Calculated properties

Crystal & System & Method & Remark & Result \\
\hline
surface-hydroxylated (0001) α-Al2O3 (areal density of bridging OH = 15.3 nm⁻²) & O atom (in C4H10AlO4; bonded to O and Al) of the adsorbed product of the step O-AlMe(OiPr)* + O3 → O-Al(OiPr)(OOOMe)* (earlier: AlMe2(OiPr) monomer binds at O-H and loses Me as CH4), coverage 0.73 per nm² & HSE06 ΔSCF on r2SCAN+rVV10 geometries & not checked against measurements; the product may have lower forms & core-level O 1s binding-energy shift (relative to O bonded to O in gaseous O3) -5.41 eV \\
excess Rh atom in non-crystalline Si2N2O & charge 0, mean over cells' lowest sites & PBEsol on r2SCAN geometries & not checked against measurements; a learned potential made the glass; the guest binds to a flaw of the glass in some cells & solution energy (against bulk Rh) 2.12 eV; solution energy (against a free Rh atom) -4.56 eV \\
a bilayer of α-In2Se3-type Ga2Te3 (fourfold side down) on α-In2Se3-type Ga2Te3 (fourfold side up) in AcBbA BcCaB stacking & sites lettered from the bottom, anions in capitals & DFT (LDA) & not checked against measurements; rough, as the gap is nearly or fully closed; a layer's own planes slip at some shifts, so it may keep its form only by symmetry & valence band maximum relative to the vacuum above -5.226 eV; conduction band minimum relative to the vacuum above -5.228 eV \\
w-aluminum nitride & Na substitutional on Al, net spin 3 μB at charge +1 and 2 μB at charge 0 & HISS & the spin is unsure; such values missed their lab check & vertical emission energy if radiative (electron capture at charge +1) 4.40 eV; vertical photoionization energy (electron release from charge 0) 6.11 eV; vertical emission energy if radiative (hole capture at charge 0) 0.50 eV; vertical photoionization energy (hole release from charge +1) 2.21 eV \\
Si(100)-(2×1), with one F on each dimer atom & one impact of a neutral 50 eV Ar atom, incident along the normal, on a line that passes 1.28 Å from F 1.5 Å above the top and 1.26 Å from Si at the top, slab at 0 K, at the moment of the greatest force on the projectile & PBEsol on r2SCAN geometries & not checked against measurements; one trajectory, not a mean & potential energy (relative to the slab at rest and the projectile far away) 18.30 eV \\
single Pt atom adsorbed at an A-type, square-microfaceted step of Ir(111) & - & r2SCAN+rVV10 & - & distance to the nearest Ir atom (at the step's foot) 2.59 Å; Bader charge (at the step's foot) -0.18 e; magnitude of its Hirshfeld spin moment (at the step's foot) 0.00 μB \\
acetic acid adsorbed on bare 4H-SiC(11-20) & coverage 0.93 per nm², intact & r2SCAN+rVV10 & at best metastable, as a reacted form is lower in r2SCAN+rVV10 & shortest bond from adsorbate O to surface Si 1.69 Å; shortest bond from adsorbate C to surface C 1.59 Å; largest change in C-O bond length on adsorption 0.192 Å; largest change in C-C bond length on adsorption 0.019 Å; largest change in C-H bond length on adsorption 0.011 Å \\
zero-bias MIM junction of FE ZrO2(111) (Pca2_1) with Ru(0001) on both sides & 6 cation planes thick, hcp Ru strained to fit the film, abrupt single-domain model, polarization counted from cubic fluorite, with 1/2 O added for each outermost cation at its top interface & RPBE on r2SCAN+rVV10 geometries & not checked against measurements; such voltages were far off in lab checks, mostly with the wrong sign & built-in voltage (top electron barrier minus bottom, at zero displacement field) 0.30 V \\
clean InAs(110) & Cl atom (in Cl3Hf; bonded to Hf; Cl-Hf 2.29 Å) of the adsorbed product of the step HfCl4 → HfCl3* + Cl*, coverage 0.64 per nm² & r2SCAN on r2SCAN+rVV10 geometries & the product may have lower forms & Bader charge of Cl (ground state) -0.56 e; Bader charge of Cl (with the core hole, counting its charge) 0.11 e; adsorbate's gain of Bader electrons with the core hole (which overstates the charge transfer) 0.37 \\
GaAlAs2:S (P-4m2, [S] = 3.4×10²⁰ cm⁻³, 1.56% of As sites) & ordered alloy, periodic array of neutral dopants, at the undoped r2SCAN lattice, no spin-orbit coupling & TASK on r2SCAN geometries & the same calculation in HSE06 missed its lab check & optical effective mass along c (undoped host with as many electrons in rigid bands) 0.320 m_e; optical effective mass perpendicular to c (undoped host with as many electrons in rigid bands) 0.265 m_e \\
SrHfO3 (perovskite, 8 f.u.) with Er-for-Hf substitution (×2) and O vacancy (×1) & lowest arrangement found, stress-free, space group Pm & r2SCAN+rVV10 & not checked against measurements; 4f levels left out & calculated band gap 3.1 eV \\
dissociation of adsorbed CH2NH2 into adsorbed CH2 and NH2 on the Si-terminated Mo5Si3(110) surface & - & harmonic transition-state theory on RPBE//rev-vdW-DF2 & - & log10 of the forward rate constant in s⁻¹ (200 °C) 1.3; log10 of the forward rate constant in s⁻¹ (300 °C) 3.3; log10 of the forward rate constant in s⁻¹ (400 °C) 4.8; log10 of the backward rate constant in s⁻¹ (300 °C, per site at unit coverages) -5.8 \\